First-principles data

bare Ru(0001) surface, reaction CH3S* → CH3* + S* at a full inhibitor layer of methanethiol (bound by MeSH → CH3S* + ½ H2; 6.3 per nm²), supercell area of 1.57 nm² by r²SCAN+rVV10 -> Bader charge of the reacting Ru atom at the transition state 0.14 e, Bader charge of the reacting C atom at the transition state -0.18 e, Bader charge of the reacting S atom at the transition state -0.36 e